First-principles data

Formula & Case & Functional & Remark & EB(Hf 4f7/2) − EB(substrate Hf 4f7/2) [eV] \\
\hline
amorphous HfO2 with 6.7 F per nm² & surface Hf atom (bonded to 5 O and F, and to O of the adsorbate; 3.3 Å below the adsorbate-free surface's top heavy atom) beside reacted HCOOH (split into CHO2 (on Hf) and H (on O)), coverage 0.84 per nm² & PBEsol ΔSCF on r2SCAN+rVV10 geometries & its lab check passed, but had no case like this; one small patch, and a learned potential made the glass; the surface is metastable, as it has a lower form; other products may be lower; less sure for a transition metal in a compound & 0.60 \\